Computed values

When Pt3S2Se2Te2 (P3m1) (+1.5% uniaxial strain along [11-20]) is calculated with r2SCAN+rVV10, the mean ε_trans is -0.975 %.
When tetragonal Pd6SbY (P4/mmm) (uniaxially strained by +2.4% along [001]) is calculated with DFT-r2SCAN, the mean ε_trans is -0.831 %.
When SrCa3Cu4 (P3m1) (+2% uniaxial strain along [1-100]) is calculated with DFT-r2SCAN, the mean ε_trans is -0.588 %.
When CoPt2Cu2 (P-3m1) (-2.4% uniaxial strain along [0001]) is calculated with DFT-PBEsol, the mean ε_trans is 0.654 %.